DFT results

- In6WO12 (R-3), antisite W on the In sublattice (W(In)): HSE (remark: further charges may be stable) E(3+/2+) - E_VBM 2.94 eV, E_CBM - E(3+/2+) 0.82 eV